Computed values

Crystal, Symmetry, Case, Method, Remark, Result
Cs2CaSnO4, P2/m, -, SevenNet-l3i5 (machine-learned potential), -, lowest optical phonon frequency at Γ (imaginary shown as negative) 19.56 cm⁻¹
monoclinic C5H5NO3S, P21/c, at 4 GPa, PET-OMat-S+D3(BJ) (machine-learned potential), -, lowest optical phonon frequency at Γ (imaginary shown as negative) 49.71 cm⁻¹
cubic KLaTi2O6, Fm-3m, -, LDA+U, -, lowest optical phonon frequency at Γ (imaginary shown as negative) -167.8 cm⁻¹
AuAlSe2, I-42d, -, PET-MAD-S 1.6 (machine-learned potential), -, lowest optical phonon frequency at Γ (imaginary shown as negative) -35.95 cm⁻¹
NbPbAs, P4/nmm, -, SevenNet-l3i5 (machine-learned potential), -, lowest optical phonon frequency at Γ (imaginary shown as negative) 31.05 cm⁻¹
triclinic AuAlBrI3, P1, -, PET-OMat-S+D3(BJ) (machine-learned potential), -, lowest optical phonon frequency at Γ (imaginary shown as negative) 24.33 cm⁻¹
tetragonal Ta4VTi5, P4/mmm, -, MACE-MPA-0 (machine-learned potential), -, lowest optical phonon frequency at Γ (imaginary shown as negative) 34.12 cm⁻¹
tetragonal Pt4Ni3PdAu4Al4, I4mm, -, PET-OMat-S (machine-learned potential), -, lowest optical phonon frequency at Γ (imaginary shown as negative) 49.73 cm⁻¹
orthorhombic Co2NiCuAl4, Pmm2, -, EAM (force field), -, lowest optical phonon frequency at Γ (imaginary shown as negative) -43.19 cm⁻¹
gamma-ZrH, -, "+1.6% biaxial strain in the (001) plane, other dimensions held", PET-MAD-S 1.6 (machine-learned potential), -, lowest optical phonon frequency at Γ (imaginary shown as negative) 145.7 cm⁻¹
cubic Ca8Rh, Fm-3m, -, PET-OMat-S (machine-learned potential), -, lowest optical phonon frequency at Γ (imaginary shown as negative) 58.36 cm⁻¹
monoclinic Ta6Te, C2/c, -, SevenNet-l3i5 (machine-learned potential), -, lowest optical phonon frequency at Γ (imaginary shown as negative) 27.19 cm⁻¹
monoclinic Cd3Zn4SSe6, Cm, -, Stillinger-Weber (force field), -, lowest optical phonon frequency at Γ (imaginary shown as negative) 62.19 cm⁻¹
hexagonal Co5Al, P-62m, -, PET-OMat-S (machine-learned potential), -, lowest optical phonon frequency at Γ (imaginary shown as negative) 140.9 cm⁻¹
tetragonal Pb6SiGeO2, P4/mmm, -, PBEsol, -, lowest optical phonon frequency at Γ (imaginary shown as negative) -62.18 cm⁻¹
tetragonal K2NaZrOF5, I4mm, -, SevenNet-l3i5 (machine-learned potential), -, lowest optical phonon frequency at Γ (imaginary shown as negative) -69.82 cm⁻¹
monoclinic SnGe2Si3N8, Cc, -, r2SCAN, -, lowest optical phonon frequency at Γ (imaginary shown as negative) 106.1 cm⁻¹; average high-frequency dielectric constant 4.513; orientationally averaged refractive index in the long-wavelength limit 2.124
cubic Ir7Sn, Fm-3m, -, PET-MAD-S 1.6 (machine-learned potential), -, lowest optical phonon frequency at Γ (imaginary shown as negative) 80.17 cm⁻¹
tetragonal Fe3InCd2, P4/mmm, -, LDA, -, lowest optical phonon frequency at Γ (imaginary shown as negative) 75.00 cm⁻¹
tetragonal RhGa2, P4/mmm, -, PBEsol, -, lowest optical phonon frequency at Γ (imaginary shown as negative) 111.0 cm⁻¹
orthorhombic MgAgCd2Te4, Ama2, -, PBEsol, -, lowest optical phonon frequency at Γ (imaginary shown as negative) 25.65 cm⁻¹
orthorhombic Zr3AlO, Cmcm, -, PBEsol, -, lowest optical phonon frequency at Γ (imaginary shown as negative) 112.9 cm⁻¹
KHg2Cl5, Immm, -, vdW-DF-cx, doubtful: it relaxed to a cell whose proportions differ from the given one's by over 8%, lowest optical phonon frequency at Γ (imaginary shown as negative) 28.52 cm⁻¹
CH3Cl, P21/c, at 2 GPa, LDA, -, lowest optical phonon frequency at Γ (imaginary shown as negative) 56.86 cm⁻¹